{"compound": "Ni3Sn2V(PO4)6", "space_group": "R3", "method": "r²SCAN+U", "⟨q_Bader⟩(Ni) [e]": 1.45, "⟨q_Bader⟩(Sn) [e]": 2.67, "⟨q_Bader⟩(V) [e]": 2.28, "⟨q_Bader⟩(P) [e]": 3.89, "⟨q_Bader⟩(O) [e]": -1.47}
{"compound": "SrCa2Pt2", "space_group": "Cmc21", "method": "DFT-r2SCAN", "unscreened Drude ħω_p [eV]": 1.55, "lowest bare plasma energy over all polarisations [eV]": 1.45, "lowest-energy plasmon [eV]": 10.07, "−ε′/ε″ (633 nm)": 0.15, "solar-weighted absorptance of an optically thick sample [%]": 50, "T_lum (film thickness 10 nm) [%]": 44}
{"compound": "Cm2O2S", "space_group": "P-3m1, trigonal", "method": "DFT-r2SCAN", "number of electrons in occupied 6d states per curium atom": 1.4, "centroid of the occupied Cm 6d PDOS (VBM set to zero) [eV]": -3.07, "number of electrons in occupied 5f states per curium atom": 7.1, "centroid of the occupied Cm 5f PDOS (VBM set to zero) [eV]": -1.31, "oxygen 2p occupation number per atom": 4.8, "DOS-weighted average of E − E_VBM over occupied O 2p states [eV]": -2.94}
{"compound": "Sc3Ni4B4C3", "space_group": "I4/mmm, tetragonal", "method": "DFT-r2SCAN", "scandium 3d occupation number per atom": 1.7, "occupied Sc 3d band center relative to the Fermi level [eV]": -3.17, "nickel 3d occupation number per atom": 8.8, "occupied Ni 3d band center relative to the Fermi level [eV]": -2.75, "boron 2p occupation number per atom": 2.7, "occupied B 2p band center relative to the Fermi level [eV]": -5.12}